Computed values

| compound | symmetry | method | remark | E_f [eV/atom] |
|---|---|---|---|---|
| Hf5S5Se3Te2 | #8 | optPBE-vdW | doubtful: it includes the strain energy of another functional's geometry | -1.44 |
| Pt8Au | Immm | BEEF-vdW | doubtful: it includes the strain energy of another functional's geometry | 0.04 |
| rhodium bismuth sulfide (RhBiS2) | #166 | GGA-PBEsol | - | -0.44 |
| intermetallic RhPd2Pt6 | #71 | PET-OMat-S (machine-learned potential) | - | -0.02 |
| arsenopyrite-type IrN2 | - | MACE-MPA-0 (machine-learned potential) | doubtful | 0.39 |
| intermetallic ZrV5Ir2 | #115 | LDA | doubtful: it includes the strain energy of another functional's geometry | -0.39 |
| AlGaPSb | #10 | LDA | doubtful: it includes the strain energy of another functional's geometry | -0.03 |
| CaBa3TeSe3 | #38 | GGA-PBEsol | - | -1.94 |